Simulation summary

1. TlLiBr2Cl2 [Cm], 1:1 superlattice: rev-vdW-DF2 mean distance from Cl to its 3 nearest neighbours 2.627 Å, mean distance from Br to its 3 nearest neighbours 2.793 Å